orthorhombic Cu2 Se1 Sn1 Te2 [Cmc2₁] (using the Cu₂GeSeTe₂ cell parameters) was studied in r2SCAN, where its density of states within about 0.4 eV of the Fermi level equals 0.189 states/eV per atom.
trigonal hafnium niobium telluride (HfNbTe₄) [P3̄m1] was studied in HSE06, where its density of states within about 0.4 eV of the Fermi level equals 0.364 states/eV per atom.